Computed values

We ran r²SCAN+rVV10 on Pd2AuIn (P4/mmm) and found that its mean density of states in a window of roughly ±0.2 eV centred on EF is 0.173 states/eV per atom and its Fermi velocity averaged over the Fermi surface is 6.468 10⁵ m/s.

When BaAl2ZrO6 (P21/c) is calculated with r²SCAN+rVV10, the hole effective mass (harmonic mean over directions) is 1.497 m₀.

When NbO2 (I41/amd) (+3% biaxial strain in the (001) plane, other dimensions held) is calculated with DFT (PBEsol), the mean density of states in a window of roughly ±0.2 eV centred on EF is 0.327 states/eV per atom, the elastic strain energy is 42.53 meV/atom and the direction-averaged in-plane stress σip (positive for tension) is 17.89 GPa.

We ran PET-OMat-S (machine-learned potential) on NiCu4 (I4/mmm) and found that its stiffness matrix element C44 is 90.96 GPa, its Poisson's ratio νH in the Hill approximation is 0.336, its vL (polycrystal) is 5.068 km/s, its transverse elastic wave velocity in the polycrystal is 2.521 km/s and its Debye temperature ΘD from the average sound velocity is 372.8 K.

We ran hybrid DFT (HSE06) on Sr2GaP2O8F2 (P21/c) (+0.75% biaxial strain in the (001) plane) and found that its elastic strain energy is 0.648 meV/atom and its direction-averaged in-plane stress σip (positive for tension) is 1.056 GPa.

We ran rVV10 on C16H24F4CuN2 (C2) and found that its heat of formation is -0.41 eV per atom.

When Ge7S6Se (R-3) is calculated with PET-MAD-S 1.6 (machine-learned potential), the lowest ω_opt(Γ) (< 0 if imaginary) is 59.84 cm⁻¹.

When Ag5Al2 (I4/mmm) is calculated with hybrid DFT (HSE06), the calculated energy gap is 0.00 eV.

When UCoGa5 (P4/mmm) is calculated with DFT (r2SCAN), the net magnetization is 0.00 μB/atom.

We ran rVV10 on C16H22Se8 (P-1) and found that its mass per unit volume is 2.369 g/cm3, its mean nearest-neighbour distance is 1.276 angstrom, its lattice parameter along the a axis is 7.811 angstrom, its unit-cell parameter b is 8.319 angstrom, its c-axis length is 10.18 angstrom and its average distance from the Se site to its first coordination shell is 1.907 angstrom.

When Sc5InN6 (P4/mmm) is calculated with DFT (PBEsol) (remark: doubtful: the gap is so narrow that the bands may be crossed or inverted), the calculated energy gap is 0.07 eV.

We ran DFT (PBEsol) on LaIrPdSb2 (P4/nmm) (-3% uniaxial strain along [001]) and found that its V/N is 21.7 Å³ per atom.